DFT results

When CsRbTl2Hg2S4 (P2) is calculated with r²SCAN (remark: doubtful: the cell and its end members may not have kept one structure), the mixing energy relative to CsTlHgS2 and RbTlHgS2 in the P2/c structure is 1.504 meV atom⁻¹.